Computed values

Crystal	Symmetry	Theory	Result
Mo2RuAl	Immm	DFT (PBEsol)	isotropic Poisson ratio (VRH) 0.279; aggregate compressional wave velocity V_P 6.738 km/s; polycrystalline transverse sound velocity 3.729 km/s; Debye temperature derived from elastic moduli 509.4 K
GeSi₅	#156	DFT (r2SCAN)	unit-cell parameter a 3.872 Å; c lattice constant 9.475 Å; ρ 2.876 g cm⁻³; average nearest-neighbor distance 2.360 Å; shortest Si–neighbor distance in the first coordination shell 2.349 Å; maximum first-shell Si–neighbour separation r_max 2.403 Å
Ba₃ZnO₄	#167	rigid-ion Morse (force field)	bulk modulus B_0 60 GPa
SrBi2HfO6	R3	mBEEF	theoretical minimum direct band gap 3.598 eV